Computed values

KNaO (Cmmm) by r2SCAN+rVV10 (remark: doubtful: it includes the strain energy of another functional's geometry) => energy of mixing from K2O and Na2O in the P42/mnm structure 15.10 meV/atom